DFT results

We ran PBE+rVV10L on Ga_Sb[0] (next to 2 Al and 2 Ga) in InGa2AlSb4 (space group #25) (in-plane biaxial strain of -1.6%, (001)-oriented ({001} in the tetragonal setting), supercell size 32 atoms, elemental reference states) (remark: doubtful: it includes the strain energy of another functional's geometry) and found that its formation energy is 1.20 eV.